* 3C-SiC (space group F-43m), substitutional Co impurity at the Si site (CoSi), net spin 4 μB at charge -1 and 3 μB at charge -2: HISS (remark: the spin is unsure) generalized coordinate change ΔQ, charge states -1/-2 0.50 amu^½ Å, maximum atomic displacement between charge states -1 and -2 0.04 Å